According to r²SCAN, MgCuP (P4/nmm) has a mean electron effective mass of 0.47 m_e.
At the N12 level, CuYOSe (No. 129) shows a mean electron effective mass of 0.24 m_e.
According to PBEsol, Rb3K3OS2 (Fmm2) has a mean electron effective mass of 0.32 m_e.
According to r²SCAN, PtSr₃O₄ (No. 139) has a mean electron effective mass of 0.77 m_e.
According to vdW-DF-cx, BiSb₃P₄Se₄ (No. 1) (remark: doubtful) has a mean electron effective mass of 0.37 m_e.
According to PBEsol, PtLiCsF₆ (No. 149) (remark: doubtful) has a mean electron effective mass of 4.45 m_e.
According to PBEsol+D3(BJ), SbPO₂F₆ (No. 2) has a mean electron effective mass of 1.37 m_e.
At the LDA level, ZnHgCd₂S₃Se (No. 6) shows a mean electron effective mass of 0.07 m_e.